First-principles data

Compound	System	Functional	Remark	Jump length across the barrier [Å]	Greatest start-to-end displacement of an atom of the glass matrix in the activated hop [Å]	Single-hop migration barrier from the shallower site (coarser settings) [eV]	Hopping barrier for that one jump from its deeper minimum, using coarser settings [eV]
compacted amorphous SiO₂	one He atom, at one cell's bottleneck, in a ring of 6 Si and 6 O atoms, centred 1.85 Å from the nearest atom of the undisturbed glass, closest contact He to O 2.13 Å	r2SCAN+rVV10	the glass is a bond-switching model	3.8	0.2	0.54	0.55
hydrogen-free silicon oxycarbide glass with 9 atomic percent carbon (simulated as Si₄₂C₁₀O₆₄)	one Kr atom, at one cell's bottleneck, in a ring of 10 Si, 1 C and 9 O atoms, centred 2.31 Å from the nearest atom of the undisturbed glass, closest contact Kr to O 2.62 Å	r2SCAN+rVV10	the glass is a bond-switching model	6.1	0.1	1.71	1.71
amorphous hydrogenated silicon carbonitride (a-SiCN:H) containing 39 at.% hydrogen (Si₃₆N₂₂C₂₈H₅₄ model)	one CH4 molecule, at one cell's bottleneck, centred 1.97 Å from the nearest atom of the undisturbed glass, closest contact H to H 1.91 Å	r2SCAN+rVV10	the glass is a bond-switching model; one of the path's saddles is unconfirmed, so the barrier may be too low	3.4	1.7	0.36	0.40
BPSG with an atomic ratio B:P:Si = 3:2:14 (modeled as Si₂₈B₆P₄O₇₅)	one Kr atom, at one cell's bottleneck, in a ring of 7 Si, 1 B, 3 P and 11 O atoms, centred 2.3 Å from the nearest atom of the undisturbed glass, closest contact Kr to O 2.76 Å	r2SCAN+rVV10	the glass is a bond-switching model	3.9	0.7	0.49	0.95